Calculated properties

Within HSE06@PBE, In2TeSe (Cm) is found to have a calculated band gap of 0.86 eV.

Within PBE, lanthanum lutetium oxide (P3m1, #156) is found to have a calculated band gap of 4.19 eV. In the lab, LaLuO3 (perovskite, Pnma) shows an optical gap of 5.6 eV.

Within r2SCAN, a (110) film of GaP (about 10 Å thick, with Sb for the outermost P) is found to have a calculated band gap of 0.15 eV.

Within LDA, the (001) surface of PtGe2 (Pnnm) (5.8 Å film) is found to have a calculated band gap of 0.00 eV. Experimentally, bulk PtGe2 (Pnnm) has a band gap of 0 eV (metallic, no gap).